* KLiO [#64]: r2SCAN meta-GGA εs 9.3
* Ba4SrN2S2 [#12]: DFT (PBEsol) (remark: doubtful) εs 22.4
* CuTlGeS4 [#82]: r2SCAN meta-GGA (remark: doubtful) εs 13.8
* MgCdSn2P4 [#82]: r2SCAN+D3(BJ)-ATM εs 11.7
* LiNbO3-type ZnTiO3, -4.5% uniaxial strain along [0001]: DFT (PBEsol) εs 43.6 [measured: unstrained ZnTiO3 (R-3): static permittivity = 19 (microwave dielectric resonator)]
* CaV2O6 [#12], -3% biaxial strain in the (001) plane: DFT (PBEsol) εs 10.0 [measured: unstrained CaV2O6 (C2/m): static permittivity = 10.2 (ceramic, microwave frequency)]
* GeHfO3 [#160]: DFT (PBEsol) εs 15.3
* MgCdPbZnSe4 [#82]: DFT (PBEsol) εs 11.1
* MgLi2SnS4 [I-42m]: DFT (PBEsol) εs 7.4
* BaHfP2O8 [#164], -1.5% biaxial strain in the (0001) plane: DFT (PBEsol) εs 13.1
* Mg4CdZnO6 [#164]: DFT (PBEsol) εs 14.1
* CsKLi2ZrSe4 [#3], -3% uniaxial strain along [100]: DFT (PBEsol) εs 10.5
* In2Ga2Se3S [#6]: r2SCAN meta-GGA (remark: doubtful) εs 14.2
* Al5P2As3 [#119], at 6 GPa: DFT (PBEsol) εs 10.7
* Cs2Pd2PtSe4 [#69], -1.5% biaxial strain in the (010) plane: DFT (PBEsol) (remark: doubtful) εs 10.4
* Sr2AuO2I [R-3m]: r2SCAN meta-GGA εs 8.2